Calculated properties

We ran r2SCAN + Boltzmann transport on face-centered cubic Cu(100) with randomly deposited, annealed O at an areal density of 3.9 atoms/nm² (average of 2 samples, 102 Å² surface supercell) (remark: this method missed its lab check; the samples are probably one ordered structure) and found that its degree of diffuse electron scattering, 1 - p (0 when purely specular) is 0.684 and its (ρ − ρ_bulk)·d per surface of a thick film is 7.81 μΩ cm nm.
When fcc Ir(111) roughened by a compact island of about half a monolayer of its own atoms (cell cross-section parallel to the surface: 102 Å²) is calculated with LAK + Boltzmann transport (remark: the same calculation in r2SCAN missed its lab check), the degree of diffuse electron scattering, 1 - p (0 when purely specular) is 0.831 and the (ρ − ρ_bulk)·d per surface of a thick film is 4.92 μΩ cm nm.